First-principles data

| Compound | System | Method | Remark | Result |
|---|---|---|---|---|
| m-hafnium dioxide | migration of the sulfur interstitial, path: the lowest for long-range travel within one plane, charge +2 | PBEsol | a rival form or path lies close; not checked against measurements | activation volume for migration (positive when the barrier increases with pressure) 11.5 Å3; dE_m/dε for in-plane biaxial strain, (001) plane (ε > 0 in tension) 69 meV/%; strain coefficient of the migration energy under uniaxial tension along [100] -55 meV/% |
| body-centered cubic molybdenum | migration of the molybdenum vacancy, path: a nearest-neighbour hop | RPBE | the same calculation in PBEsol missed its lab check | activation volume for migration (positive when the barrier increases with pressure) 0.2 Å3; strain derivative of the migration barrier for biaxial strain in the (110) plane (tensile positive), minimum over orientations -43 meV/%; maximum ∂Em/∂ε_biax over orientations, (110) plane, tensile strain positive 36 meV/%; strain coefficient of the migration energy under uniaxial tension along [100] -2 meV/% |
| wurtzite zinc(II) oxide | diffusion of the Ga_Zn-V_Zn complex, path: the lowest for long-range travel within one plane, charge -1 | r²SCAN | a rival form or path lies close; not checked against measurements | activation volume for migration (positive when the barrier increases with pressure) -5.9 Å3; dE_m/dε for in-plane biaxial strain, (001) plane (ε > 0 in tension) 101 meV/%; (∂Em/∂ε)_min over orientations, uniaxial stress along [100], tension positive -7 meV/%; highest change in migration barrier per unit tensile strain over all orientations, uniaxial stress along [100] 89 meV/% |
| 4H-carborundum | diffusion of the Ge_Si-V_Si complex, path: the lowest for long-range travel within one plane, charge -2 | r²SCAN | a rival form or path lies close; the pair may not be bound; not checked against measurements | activation volume for migration (positive when the barrier increases with pressure) -0.9 Å3 |